When O interstitial near the amorphous HfO$_2$/amorphous In$_3$GaZn$_2$O$_8$ interface (2.8 Å into the amorphous HfO2 from interface 1, bonded to 3 Hf + 1 O at charge +2, bonded to 3 Hf at charge -2, Fermi level at the VBM of amorphous In3GaZn2O8, against O2 molecules) is calculated with HISS (remark: one site in one model; the defect moves or rebonds away from this site; not checked against measurements), the formation energy (charge +2) is 0.45 eV and the formation energy (charge 0) is 0.65 eV.
When an H atom (neighbours Ga at 1.61 Å (which has 3 O), Zn at 2.02 Å (2 O); nearest O at 2.74 and 2.76 Å) at an O vacancy holding one H (charge -1; as H on metal; the missing O was bonded to 1 Ga and 2 Zn; nearest metals Ga at 1.7 Å, Zn at 1.9 Å, Zn at 2.1 Å, Ga at 3.2 Å and Ga at 3.6 Å) in amorphous InGaZnO4 is calculated with HSE06 on r2SCAN geometries (remark: such values missed their lab check, which had only other elements; a learned potential made the glass; it may ionize in a larger cell; metals trap two of the electrons, and in HSE06 such forms are almost never as stable as charge +1), the quadrupole coupling C_Q of ²H is 0.062 MHz and the field-gradient asymmetry η is 0.17.
When the reaction NH3(g) → NH2* + H* (dissociative adsorption) at the two atoms of one dimer (bare Si and bare Si) on otherwise Cl-passivated Si(001)-(2 × 1) surface (2.36 nm² cell) is calculated with transition-state theory on r2SCAN+rVV10 (remark: this method missed its lab check on barriers), the log10 of the rate constant of crossing the barrier in s⁻¹ (from the adsorbed state, 400 °C) is 6.3, the log10 of the rate constant of crossing the barrier in s⁻¹ (from the adsorbed state, 600 °C) is 7.9, the log10 of the rate constant of crossing the barrier in s⁻¹ (from the adsorbed state, 800 °C) is 8.8 and the log10 of the rate constant of crossing the barrier in s⁻¹ (from the adsorbed state, 1000 °C) is 9.5.
When F on O's site next to a vacancy of Si in Si2N2O (space group Cmc21) (charge -2, spin 1/2, about C1 symmetry, nucleus: N with 2 Si at 1.62 Å, 3.11 Å from the atom with the most spin) is calculated with HSE (remark: the sign means little, as η is near 1), the quadrupole coupling eQVzz/h of ¹⁴N is -0.99 MHz and the field-gradient asymmetry η is 0.98.
We ran r2SCAN + Boltzmann transport with a constant relaxation time on Sn$_3$Zr$_5$B (space group #193) (r2SCAN structure) (remark: this method missed its lab check on Hall coefficients for a constant mean free path; the mean Hall coefficient's sign depends on the scattering that is assumed; so anisotropic that a polycrystal's value can lie far from the mean) and found that its ordinary weak-field Hall coefficient at 295 K (negative if electron-like) (field along a) is 1.62 ×10⁻¹⁰ m³/C, its ordinary weak-field Hall coefficient at 295 K (negative if electron-like) (field along c) is 0.335 ×10⁻¹⁰ m³/C and its ordinary weak-field Hall coefficient at 295 K (negative if electron-like) (averaged over directions) is 1.19 ×10⁻¹⁰ m³/C.
We ran PBE0-D3(BJ)/SMD//B3LYP-D4 with 12 explicit outer waters on the aqueous half-reaction [Cu(CH2N5)(H2O)5]⁺ + e⁻ ⇌ [Cu(CH2N5)(H2O)] + 4 H2O (ligand, in any protonation state: 5-aminotetrazolate) (remark: the method's mean absolute error on like measurements is 0.19 V; a structure keeps a stray imaginary mode) and found that its standard reduction potential vs SHE is 0.50 V.
When a Cl atom (in Cl3Hf; bonded to Hf; one of 3 alike) of the adsorbed product of the step N-H* + HfCl4 → N-HfCl3* + HCl on a-Si$_3$N$_4$ with 4.3 NH$_2$/nm² and 4.3 NH/nm² (coverage 0.86 per nm²) is calculated with r2SCAN ΔSCF on r2SCAN+rVV10 geometries (remark: not checked against measurements; one small patch, and a learned potential made the glass; the surface is metastable, as it has a lower form; the product may have lower forms), the core-level Cl 2p3/2 binding-energy shift (relative to Cl bonded to Hf in gaseous HfCl4) is -3.51 eV, the initial-state part of the Cl 2p3/2 shift (relative to Cl bonded to Hf in gaseous HfCl4) is -2.38 eV and the final-state (screening) part of the Cl 2p3/2 shift (relative to Cl bonded to Hf in gaseous HfCl4) is -1.13 eV.
When gaseous Hf(MeCp)Me⁻ (doublet, anion of: methyl(methylcyclopentadienyl)hafnium) is calculated with ωB97X-D3(BJ), the shortest Hf-C distance (center to ligand) is 2.262 Å, the longest Hf-C distance (center to ligand) is 2.621 Å and the C-Hf-MeCp angle is 173 degrees.
We ran HSE06 on r2SCAN geometries on substitutional O on the C site at the Si core of the basal 90° Shockley partial dislocation in SiC (space group #186) (4H polytype, Burgers vector 1/3⟨1-100⟩, line along ⟨11-20⟩, glide plane (0001), core structure: glide set, with the double-period reconstruction, one defect per 12.3 Å of line) (remark: the same calculation in r2SCAN missed its lab check in Si) and found that its binding energy to the dislocation (positive if they attract, Fermi level at mid-gap, charge 0 at the core and +2 in the bulk) is 0.86 eV, its binding energy to the dislocation (positive if they attract, charge +2) is 0.84 eV and its binding energy to the dislocation (positive if they attract, charge 0) is 2.17 eV.
We ran r²SCAN on Al$_2$O$_3$ (space group #167) (corundum-type structure, in biaxial tension in (11-20), equal strains in the plane, free along its normal) (remark: on a k-mesh that may miss the band edges; past the first instability in r2SCAN) and found that its calculated band gap (at 10% biaxial strain) is 4.72 eV, its calculated band gap (at 12% biaxial strain) is 4.29 eV, its calculated band gap (at 14% biaxial strain) is 3.90 eV and its calculated band gap (at 16% biaxial strain) is 3.56 eV.
When the reaction Hf(py)* + pyridine(g) → Hf(py)2* (py = pyridine) at a top Hf atom (originally bonded to 6 F) on amorphous HfF4 (1.39 nm² cell) is calculated with rev-vdW-DF2//r2SCAN+rVV10 (remark: not checked against measurements; a state may be metastable; one site of one small amorphous model), the reaction energy of the ligand's uptake is -0.84 eV.
When the gas-phase reaction [Sn(NMe2)2]2 → 2 Sn(NMe2)2 is calculated with ωB97M-V//PBE0-D3(BJ) (remark: not checked against measurements), the dissociation enthalpy at 298 K is 136.8 kJ/mol, the Gibbs energy of reaction at 298 K and 1 bar is 75 kJ/mol, the Gibbs energy of reaction at 500 K and 1 bar is 33 kJ/mol and the Gibbs energy of reaction at 700 K and 1 bar is -9 kJ/mol.
We ran ωB97M-V without VV10//ωB97X-D3(BJ) on gaseous BCl2(dmae) (name: dichloro(2-dimethylaminoethoxy)borane) and found that its dipole moment is 6.96 D.
We ran r2SCAN-D4//PBE0-D3(BJ) on the gas-phase reaction RuCl2 → RuCl + Cl (remark: not checked against measurements; spin-orbit coupling is treated only roughly) and found that its bond dissociation enthalpy at 298 K is 423.4 kJ/mol.
When Cu on Ba's site in rhombohedral BaTiO3 (space group R3m) (with the pure elements as reservoirs) is calculated with rev-vdW-DF2 with HSE06 band edges (remark: not checked against measurements), the formation energy with Fermi level in mid gap is 7.09 eV and the most stable charge with Fermi level in mid gap is 0.00 e.
When gaseous PtO2 (name: platinum dioxide) is calculated with ωB97X-D3(BJ), the harmonic wavenumber (mode 1 of 4 in ascending order) is 103 cm-1, the harmonic wavenumber (mode 2 of 4 in ascending order) is 103 cm-1, the harmonic wavenumber (mode 3 of 4 in ascending order) is 797 cm-1 and the harmonic wavenumber (mode 4 of 4 in ascending order) is 1072 cm-1.
When the reaction IrCp(CO)2(g) + 5/2 N2H4(g) → Ir(s) + 5 HCN(g) + 2 CO(g) + 5 H2(g) is calculated with CCSD(T) with measured sublimation enthalpies, the reaction enthalpy at 298 K is 3.83 eV.
When an O atom (bonded to 1 Si at 1.62 Å and 1 Al at 1.75 Å with an angle of 125°; 0.9 Å into the amorphous SiO2 from the interface at the metal face (0001) of Al0.25Ga0.75N) in a stack of SiO$_2$/Al$_{0.25}$Ga$_{0.75}$N (polar faces) is calculated with HSE (remark: one small model of the interface), the intrinsic-atomic-orbital (IAO) charge of O (ground state) is -0.93 e.
When SiH$_3$SiH$_2$* → SiH$_3$* + SiH$_2$* on Si-terminated RhSi(011) (MnP type, lattice parameters b < a < c) is calculated with r2SCAN+rVV10//rev-vdW-DF2 (remark: not checked against measurements; an adsorbate has partly split), the reaction energy (each species adsorbed separately) is -0.52 eV.
When the reaction CH3CH2CH2* → CH3CHCH2* + H* on Ru(10-11) is calculated with rev-vdW-DF2 (remark: not checked against measurements), the reaction energy (each species adsorbed separately) is -0.50 eV.
When an O atom (bonded to 1 In and 2 Ga at 1.87 to 2.10 Å) in non-crystalline In-Ga oxide of metal composition In:Ga = 1:1 (defect-free, quenched sample 4) is calculated with r2SCAN with semicore states (remark: such values missed their lab check; a learned potential made the glass), the quadrupole coupling C_Q of ¹⁷O is 6.40 MHz.
We ran r2SCAN ΔSCF on a Hf atom (bonded to 6 O at 2.07 to 2.48 Å and 1 C at 2.12 Å; bonded to the added C; 2.8 Å into the orthorhombic Hf0.5Zr0.5O2 from the electrode's outer plane that the polarization points towards) at C on O's site (1.4 Å outside the electrode's outer plane that the polarization points towards) in a stack of TiN(111)–orthorhombic Hf$_{0.5}$Zr$_{0.5}$O$_2$–TiN(111) sandwich structure with its oxygen content raised by 5.6 atoms/nm² (remark: atoms' shifts narrowly missed their lab check; one small model of the interface; the oxide has a head-to-head domain wall; a final state screened by an electron from the metal, up to 1 eV under the poorly screened one; the oxide's binding energies are probably too high) and found that its difference of the Hf 4f binding energy from that of gaseous HfF4 (the solid's counted from the Fermi level, and the gas's from the vacuum level) is -8.91 eV.
We ran r²SCAN on an O atom (neighbours Ga at 1.85 Å (which has 4 O), Zn at 1.92 Å (4 O), In at 2.08 Å (4 O); 3.16 Å from the defect) at an O vacancy holding one H (charge 0; as H on metal; the missing O was bonded to 1 In and 2 Ga; nearest metals Ga at 1.9 Å, In at 1.9 Å, Ga at 2.1 Å, Ga at 3.1 Å and Ga at 3.6 Å) in non-crystalline In–Ga–Zn oxide with [In]:[Ga]:[Zn] = 2:3:1 (remark: not checked against measurements; a learned potential made the glass; this form is never the stable one in HSE06) and found that its isotropic ¹⁷O hyperfine coupling is -57.9 MHz, its principal ¹⁷O hyperfine value (smallest in size) is -49.1 MHz, its principal ¹⁷O hyperfine value (middle in size) is -49.3 MHz and its principal ¹⁷O hyperfine value (largest in size) is -75.4 MHz.
We ran r2SCAN-D4//ωB97X-D3(BJ) on the gas-phase dissociative ionization e⁻ + SiH(NMe2) → SiH⁺ + NMe2 + 2 e⁻ (remark: not checked against measurements) and found that its thermochemical threshold energy at 0 K is 12.06 eV.
We ran GGA-PBEsol on Pd_6/ML-MoS$_2$ (ML = monolayer) (lowest form found, unreacted with the surface) (remark: the same calculation in r2SCAN+rVV10 missed its lab check) and found that its binding energy per atom against isolated adatoms (positive if bound) is 0.26 eV, its energy to detach one atom as an isolated adatom is 0.38 eV, its energy per atom relative to the bulk metal is 1.40 eV, its binding energy per atom against free atoms (positive if bound) is 3.04 eV, its energy to split into adsorbed clusters of 4 and 2 atoms is 0.58 eV and its energy to split into adsorbed clusters of 3 and 3 atoms is 0.58 eV.
When a substitutional Mn impurity at the B site in h-BN (space group #194) is calculated with DD-RSH-CAM, the distance from the Mn atom to its nearest neighbour, N (charge +1) is 1.81 Å, the displacement of the Mn atom from the lattice site (charge +1) is 1.00 Å, the distance from the Mn atom to its nearest neighbour, N (charge 0) is 1.81 Å, the displacement of the Mn atom from the lattice site (charge 0) is 1.02 Å, the distance from the Mn atom to its nearest neighbour, N (charge -1) is 1.94 Å and the displacement of the Mn atom from the lattice site (charge -1) is 1.12 Å.
When Mo(NH$_2$)I$_3$* dissociation to MoI$_3$* + NH$_2$* on β-Mo$_2$N(001) (Mo/N termination) is calculated with harmonic transition-state theory on optB88-vdW//rev-vdW-DF2 (remark: the same calculation in rev-vdW-DF2 missed its lab check on barriers; the program warned about an electronic state; further bonds break past the saddle), the log10 of the backward rate constant in s⁻¹ (300 °C, per site at unit coverages) is 9.9.
When one N2 molecule in amorphous HfO$_2$ network (at one cell's bottleneck, centred 1.35 Å from the nearest atom of the undisturbed glass, closest contact N to O 2.12 Å) is calculated with r2SCAN on r2SCAN+rVV10 geometries (remark: not checked against measurements; a learned potential made the glass; bonds of the glass change; for the intact gas, which may also react with the glass; the gas reacts beyond the saddle; a lower path may be missing), the barrier to permeation (highest point of the easiest path through the glass, relative to the free gas) is 6.59 eV and the barrier to diffusion (highest point of the easiest path through the glass, relative to the lowest site) is 4.55 eV.
When OBO* on Rh(111) is calculated with rev-vdW-DF2 (remark: this method missed its lab check), the formation energy (against H2O(g), BH3(g) and H2(g)) is -2.39 eV.
We ran transition-state theory on r2SCAN-D4//PBE0-D3(BJ) on the gas-phase reaction PH2(OiPr) → PH3 + Me2CO (remark: not checked against measurements) and found that its log10 of the high-pressure rate constant in s⁻¹ (200 °C) is -18.8, its log10 of the high-pressure rate constant in s⁻¹ (300 °C) is -13.2 and its log10 of the high-pressure rate constant in s⁻¹ (400 °C) is -9.2.
When the reaction PH3(g) → PH2* + H* (dissociative adsorption; PH2 goes to the Ga atom and H to the P atom) at two bonded surface atoms (bare Ga and bare P) on clean In0.5Ga0.5P(110) (1.36 nm² cell) is calculated with r2SCAN+rVV10 (remark: one random arrangement of the alloy), the Bader charge of the reacting Ga atom at the transition state is 0.87 e and the Bader charge of the reacting H atom at the transition state is 0.04 e.
When the aqueous hydrolysis of the silicon model compound SiH$_2$(OH)-SiF$_3$ at the Si-Si bond (3 further explicit waters, in pure water, associative path) is calculated with DLPNO-CCSD(T)/CBS//B3LYP-D4 plus ωB97M-V/SMD solvation (remark: this method missed its lab check; in ωB97M-V/SMD it lies below a neighboring minimum, so is no barrier from that side), the Gibbs energy of the second transition state relative to the separated reactants (H transfer, 25 °C) is 56.2 kJ/mol, the Gibbs energy of the third transition state relative to the separated reactants (Si-Si breaks, 25 °C) is 68.4 kJ/mol and the Gibbs energy of the fourth transition state relative to the separated reactants (2 H transfers, 25 °C) is 44.2 kJ/mol.